First-principles data

r2SCAN+rVV10 run on AuPS2 (space group Pm), at 600 K finished: frequency at 50% cumulative lattice thermal conductivity for 100 nm grains = 106 cm^-1, frequency at 90% cumulative lattice thermal conductivity for 100 nm grains = 227 cm^-1
r2SCAN+rVV10 run on Ag3(CO3)2 (space group P-1), at 300 K finished: frequency at 50% cumulative lattice thermal conductivity for 100 nm grains = 45 cm^-1, frequency at 90% cumulative lattice thermal conductivity for 100 nm grains = 179 cm^-1
r2SCAN+U run on Sr3CrB3O9 (space group R-3), at 300 K finished: frequency at 50% cumulative lattice thermal conductivity for 100 nm grains = 65 cm^-1, frequency at 90% cumulative lattice thermal conductivity for 100 nm grains = 194 cm^-1
r2SCAN+U run on CoMgCuO4 (space group Imma), at 300 K finished: frequency at 50% cumulative lattice thermal conductivity for 100 nm grains = 125 cm^-1, frequency at 90% cumulative lattice thermal conductivity for 100 nm grains = 308 cm^-1